DFT results

gallium(III) nitride, Mn_Ga–v_Ga center, charge +2, spin 5/2, about Cs symmetry, nucleus: Ga with 4 N at 1.93 to 1.94 Å, 4.53 Å from the atom with the most spin, mean of 2 alike | r2SCAN on HSE06 geometries (remark: a state with opposed spins is lower; the ground state is unsure) | ⁶⁹Ga nuclear quadrupole coupling eQV_zz/h 9.42 MHz | Voronoi spin population of the atom -0.006 electrons
β-gallium(III) oxide, Hf_Ga–O_i center, charge 0, spin 1/2, on the Ga site with 6 O at a mean 2.00 Å, about C1 symmetry, nucleus: Ga with 4 O at 1.83 to 1.89 Å, 2.37 Å from the atom with the most spin | DD-PBE0 on HSE06 geometries (remark: this charge is never the stable one) | ⁶⁹Ga nuclear quadrupole coupling eQV_zz/h 27.0 MHz | Voronoi spin population of the atom -0.006 electrons